Calculated properties

DFT (PBEsol) gives K4LiCuAsSb (Cm) an average distance between Cu and its 3 nearest neighbours of 2.532 Å and an average distance between Li and its 3 nearest neighbours of 2.645 Å.

r2SCAN meta-GGA predicts that Sc2CuC2 (C2/m) has an average distance between Cu and its 3 nearest neighbours of 1.996 Å.